Interstitial F next to Cl replacing C (F_{i}–Cl_{C}) in 4H-SiC [#186] (4H polytype, charge -1, spin 1/2, on the hexagonal site of C, about C1 symmetry, nucleus: Si with 4 C at 1.88 to 1.90 Å and 1 Si at 2.64 Å, 2.64 Å from the atom with the most spin) was studied in PBEsol on HSE06 geometries (remark: rough, as it's sensitive to the k-mesh; the isotropic part lacks core polarization), where its isotropic ²⁹Si hyperfine coupling a equals -0.39 MHz and its axial ²⁹Si hyperfine coupling b (A∥ = a + 2b) equals -1.40 MHz.
Interstitial Cr next to a substitutional In atom (Cr_{i}–In_{Si}) in Si-I (charge +1, spin 2, about Cs symmetry, nucleus: Si with 4 Si at 2.33 to 2.36 Å, 4.89 Å from the atom with the most spin) was studied in PBEsol on HSE06 geometries (remark: the isotropic part lacks core polarization), where its isotropic ²⁹Si hyperfine coupling a equals -8.10 MHz and its axial ²⁹Si hyperfine coupling b (A∥ = a + 2b) equals -0.96 MHz.